Compound, Functional, Remark, ΔE_rxn (species adsorbed separately) [eV]
CHCCHC* → 2 CHC* on Ru(10-15), rev-vdW-DF2, not checked against measurements, -1.03